Formula & Method & log10 of the specific contact resistivity in Ω·cm² \\
\hline
P for Si in plane 3 (site 1, with 2 Ge and 2 Si as neighbours) at a contact of amorphous Ti0.50(Si,Ge)0.50 on Si0.5Ge0.5, sample 9 & a tunnelling model on HSE06 + SOC & -9.37 \\
gallium incorporated in the film on the silicon site surrounded by 7 titanium and 2 silicon atoms (site 8) in sample 23 of silicon contacted with amorphous Ti$_{0.50}$Si$_{0.50}$ & a tunnelling model on r2SCAN (VASP, relaxed) & -8.89 \\
Sn for Si in the film (site 10, with 4 Ti and 3 Si as neighbours) at a contact of amorphous Ti0.50Si0.50 on Si, wide sample 10 & a tunnelling model on HSE06 + SOC (our DFT code) & -9.04 \\
Al_Si at the a-Ti$_{0.50}$Si$_{0.50}$/Si contact (plane 2, site 1, 4 Si neighbours, sample 14) & a tunnelling model on HSE06 + SOC & -8.69 \\